Task: estimate the r²SCAN result for a neutral Sc-on-Ir antisite in Sc3Ir2Cu (P4/mmm) (24-atom cell).
Answer: D(E) averaged from about 0.4 eV below to about 0.4 eV above E_F 0.554 states/eV per atom

Task: estimate the MGGAC result for the neutral silicon self-interstitial in GeSi2Ti5 (Ama2) (calculated in a cell of 32 atoms).
Answer: D(E) averaged from about 0.4 eV below to about 0.4 eV above E_F 0.609 states/eV per atom